Simulation summary

According to OFR2, rutile VO2 in P4_2/mnm has a net magnetization of 0.33 μ_B/atom.

According to DFT (PBEsol), Pt3Co3Fe in R3m (on the lattice of FeCo3Ni3) (remark: doubtful) has a net magnetization of 0.87 μ_B/atom.